First-principles data

With r2SCAN, we obtain for IrNpSn (Amm2) a number of electrons in occupied 5s states per Sn atom of 1.3, a mean energy of the filled tin 5s states measured from the Fermi level of -7.89 eV, a number of electrons in occupied 5p states per Sn atom of 2.5 and a mean energy of the filled tin 5p states measured from the Fermi level of -3.19 eV.
With r2SCAN+rVV10, we obtain for Ba3Bi3Pt (C2/m) a number of electrons in occupied 6p states per Bi atom of 4.2 and a mean energy of the filled bismuth 6p states measured from the Fermi level of -1.89 eV.
Calculations on AcCeRb2S4 (P2/m) with r2SCAN+rVV10 yield a number of electrons in occupied 4p states per Rb atom of 6.0, a centre of gravity of the occupied Rb 4p states with respect to the top of the valence band of -11.68 eV, a number of electrons in occupied 5d states per Ce atom of 1.7, a number of electrons in occupied 4f states per Ce atom of 1.2, a centre of gravity of the occupied Ce 4f states with respect to the top of the valence band of -0.28 eV and a number of electrons in occupied 6d states per Ac atom of 1.8.
Calculations on La5Cu2Ga5 (C2/m) with r2SCAN yield a number of electrons in occupied 4s states per Ga atom of 1.2, a mean energy of the filled gallium 4s states measured from the Fermi level of -6.00 eV, a number of electrons in occupied 4p states per Ga atom of 2.2 and a mean energy of the filled gallium 4p states measured from the Fermi level of -1.50 eV.
Calculations on Cu2(SO4)3 (R-3) with r2SCAN yield a number of electrons in occupied 3d states per Cu atom of 8.9, a centre of gravity of the occupied Cu 3d states with respect to the top of the valence band of -3.23 eV, a number of electrons in occupied 3p states per S atom of 1.2, a centre of gravity of the occupied S 3p states with respect to the top of the valence band of -6.20 eV, a number of electrons in occupied 2p states per O atom of 4.9 and a centre of gravity of the occupied O 2p states with respect to the top of the valence band of -3.06 eV.
With r2SCAN, we obtain for LaNi9Si3 (C2/m) a number of electrons in occupied 3p states per Si atom of 3.1 and a mean energy of the filled silicon 3p states measured from the Fermi level of -4.87 eV.
Calculations on LaIr2Zn5 (Immm) with r2SCAN yield a number of electrons in occupied 3d states per Zn atom of 10 and a mean energy of the filled zinc 3d states measured from the Fermi level of -7.31 eV.
Calculations on C14H12O6S3 (C2/c) with r2SCAN+rVV10 yield a number of electrons in occupied 2p states per C atom of 2.6, a centre of gravity of the occupied C 2p states with respect to the top of the valence band of -5.26 eV, a number of electrons in occupied 1s states per H atom of 0.7, a centre of gravity of the occupied H 1s states with respect to the top of the valence band of -5.39 eV, a number of electrons in occupied 2p states per O atom of 4.5 and a centre of gravity of the occupied O 2p states with respect to the top of the valence band of -4.08 eV.
With r2SCAN, we obtain for As2BaRh3 (C2/m) a number of electrons in occupied 4p states per As atom of 3.7 and a mean energy of the filled arsenic 4p states measured from the Fermi level of -4.20 eV.
Calculations on Bi2NiY5 (Pnma) with r2SCAN+rVV10 yield a number of electrons in occupied 4d states per Y atom of 2.1, a mean energy of the filled yttrium 4d states measured from the Fermi level of -1.82 eV, a number of electrons in occupied 3d states per Ni atom of 8.8, a mean energy of the filled nickel 3d states measured from the Fermi level of -2.14 eV, a number of electrons in occupied 6s states per Bi atom of 1.6 and a mean energy of the filled bismuth 6s states measured from the Fermi level of -11.47 eV.
Calculations on Ag3KP2Rb2 (R-3m) with r2SCAN+rVV10 yield a number of electrons in occupied 3p states per P atom of 4.4 and a centre of gravity of the occupied P 3p states with respect to the top of the valence band of -1.32 eV.
Calculations on Ca4Cl8Hg (C2/m) with r2SCAN+rVV10 yield a number of electrons in occupied 5d states per Hg atom of 10, a centre of gravity of the occupied Hg 5d states with respect to the top of the valence band of -3.96 eV, a number of electrons in occupied 3p states per Cl atom of 5.8 and a centre of gravity of the occupied Cl 3p states with respect to the top of the valence band of -3.21 eV.
Calculations on CoGeMnNi (F-43m) with r2SCAN yield a number of electrons in occupied 4s states per Ge atom of 1.5, a mean energy of the filled germanium 4s states measured from the Fermi level of -10.39 eV, a number of electrons in occupied 4p states per Ge atom of 3.4 and a mean energy of the filled germanium 4p states measured from the Fermi level of -4.96 eV.
With r2SCAN, we obtain for PS3Sc8Te4 (R-3m) a number of electrons in occupied 5p states per Te atom of 4.7, a mean energy of the filled tellurium 5p states measured from the Fermi level of -3.91 eV, a number of electrons in occupied 3p states per S atom of 4.7 and a mean energy of the filled sulfur 3p states measured from the Fermi level of -5.65 eV.
With r2SCAN, we obtain for Cu3Ga8Mo2 (I-43d) a number of electrons in occupied 4d states per Mo atom of 5.7, a mean energy of the filled molybdenum 4d states measured from the Fermi level of -2.69 eV, a number of electrons in occupied 3d states per Cu atom of 9.7, a mean energy of the filled copper 3d states measured from the Fermi level of -3.66 eV, a number of electrons in occupied 4s states per Ga atom of 1.1 and a mean energy of the filled gallium 4s states measured from the Fermi level of -6.92 eV.
Calculations on C16H6O8Zn2 (C2/c) with r2SCAN+rVV10 yield a number of electrons in occupied 3d states per Zn atom of 9.9, a centre of gravity of the occupied Zn 3d states with respect to the top of the valence band of -4.53 eV, a number of electrons in occupied 1s states per H atom of 0.7, a centre of gravity of the occupied H 1s states with respect to the top of the valence band of -5.43 eV, a number of electrons in occupied 2p states per C atom of 2.6 and a centre of gravity of the occupied C 2p states with respect to the top of the valence band of -4.77 eV.
With r2SCAN, we obtain for GeP3Pd4Sr2 (P-4m2) a number of electrons in occupied 3p states per P atom of 3.9 and a mean energy of the filled phosphorus 3p states measured from the Fermi level of -3.70 eV.
With r2SCAN, we obtain for Rh4Zn3Zr (R-3m) a number of electrons in occupied 4d states per Zr atom of 3.0, a mean energy of the filled zirconium 4d states measured from the Fermi level of -3.15 eV, a number of electrons in occupied 4d states per Rh atom of 8.6, a mean energy of the filled rhodium 4d states measured from the Fermi level of -2.34 eV, a number of electrons in occupied 3d states per Zn atom of 10 and a mean energy of the filled zinc 3d states measured from the Fermi level of -6.92 eV.
With r2SCAN, we obtain for Re2Se4V (P1) a number of electrons in occupied 3d states per V atom of 3.9, a centre of gravity of the occupied V 3d states with respect to the top of the valence band of -2.11 eV, a number of electrons in occupied 5d states per Re atom of 5.7, a centre of gravity of the occupied Re 5d states with respect to the top of the valence band of -3.20 eV, a number of electrons in occupied 4p states per Se atom of 4.4 and a centre of gravity of the occupied Se 4p states with respect to the top of the valence band of -3.53 eV.
With r2SCAN, we obtain for In2Sr3Zn4 (C2/m) a number of electrons in occupied 3d states per Zn atom of 10, a mean energy of the filled zinc 3d states measured from the Fermi level of -7.22 eV, a number of electrons in occupied 5s states per In atom of 1.6, a mean energy of the filled indium 5s states measured from the Fermi level of -5.26 eV, a number of electrons in occupied 5p states per In atom of 3.4 and a mean energy of the filled indium 5p states measured from the Fermi level of -1.55 eV.
Calculations on KO6PuTi (P-31c) with r2SCAN+U yield a number of electrons in occupied 3p states per K atom of 6.0, a centre of gravity of the occupied K 3p states with respect to the top of the valence band of -10.72 eV, a number of electrons in occupied 6d states per Pu atom of 1.5, a centre of gravity of the occupied Pu 6d states with respect to the top of the valence band of -3.44 eV, a number of electrons in occupied 5f states per Pu atom of 4.7 and a centre of gravity of the occupied Pu 5f states with respect to the top of the valence band of -1.89 eV.
Calculations on B5CdK3O10 (P2_1/c) with r2SCAN yield a number of electrons in occupied 2p states per O atom of 5.0 and a centre of gravity of the occupied O 2p states with respect to the top of the valence band of -2.75 eV.
Calculations on Hg2Se3Zn (Cc) with r2SCAN+rVV10 yield a number of electrons in occupied 5d states per Hg atom of 10, a mean energy of the filled mercury 5d states measured from the Fermi level of -6.63 eV, a number of electrons in occupied 3d states per Zn atom of 10, a mean energy of the filled zinc 3d states measured from the Fermi level of -6.71 eV, a number of electrons in occupied 4p states per Se atom of 5.0 and a mean energy of the filled selenium 4p states measured from the Fermi level of -2.64 eV.
With r2SCAN, we obtain for Ba2MgCu3As4 (P-4m2) a number of electrons in occupied 5p states per Ba atom of 6.0, a mean energy of the filled barium 5p states measured from the Fermi level of -13.46 eV, a number of electrons in occupied 3d states per Cu atom of 9.8, a mean energy of the filled copper 3d states measured from the Fermi level of -2.83 eV, a number of electrons in occupied 4s states per As atom of 1.8 and a mean energy of the filled arsenic 4s states measured from the Fermi level of -10.82 eV.
With r2SCAN, we obtain for Li2O3Re (R-3c) a number of electrons in occupied 5d states per Re atom of 4.7, a centre of gravity of the occupied Re 5d states with respect to the top of the valence band of -3.75 eV, a number of electrons in occupied 2p states per O atom of 5.1 and a centre of gravity of the occupied O 2p states with respect to the top of the valence band of -4.98 eV.
With r2SCAN+U, we obtain for Co2K2O6Pd (C2/m) a number of electrons in occupied 3p states per K atom of 5.9, a centre of gravity of the occupied K 3p states with respect to the top of the valence band of -12.87 eV, a number of electrons in occupied 3d states per Co atom of 7.2, a centre of gravity of the occupied Co 3d states with respect to the top of the valence band of -1.91 eV, a number of electrons in occupied 4d states per Pd atom of 7.9 and a centre of gravity of the occupied Pd 4d states with respect to the top of the valence band of -3.62 eV.
With r2SCAN, we obtain for La2ScPd3Al4 (P-4m2) a number of electrons in occupied 5d states per La atom of 2.1, a mean energy of the filled lanthanum 5d states measured from the Fermi level of -1.98 eV, a number of electrons in occupied 4f states per La atom of 0.1, a mean energy of the filled lanthanum 4f states measured from the Fermi level of -1.54 eV, a number of electrons in occupied 3d states per Sc atom of 1.7 and a mean energy of the filled scandium 3d states measured from the Fermi level of -1.43 eV.
Calculations on K3O8S2Tl (P-3m1) with r2SCAN yield a number of electrons in occupied 3p states per S atom of 1.2, a centre of gravity of the occupied S 3p states with respect to the top of the valence band of -5.94 eV, a number of electrons in occupied 2p states per O atom of 4.9 and a centre of gravity of the occupied O 2p states with respect to the top of the valence band of -2.69 eV.
With r2SCAN, we obtain for AgBa6In5 (Cmmm) a number of electrons in occupied 5p states per In atom of 2.7 and a mean energy of the filled indium 5p states measured from the Fermi level of -1.01 eV.
With r2SCAN, we obtain for HfMoZnZr (P4mm) a number of electrons in occupied 3d states per Zn atom of 9.9 and a mean energy of the filled zinc 3d states measured from the Fermi level of -7.17 eV.
With r2SCAN, we obtain for NaP3Si2 (C2) a number of electrons in occupied 3p states per Si atom of 2.5, a number of electrons in occupied 3p states per P atom of 3.9 and a centre of gravity of the occupied P 3p states with respect to the top of the valence band of -2.94 eV.
With r2SCAN+rVV10, we obtain for sodium hexabromoplatinate(IV) (P2_1/c) a number of electrons in occupied 5d states per Pt atom of 8.3, a centre of gravity of the occupied Pt 5d states with respect to the top of the valence band of -3.29 eV, a number of electrons in occupied 4p states per Br atom of 5.4 and a centre of gravity of the occupied Br 4p states with respect to the top of the valence band of -1.63 eV.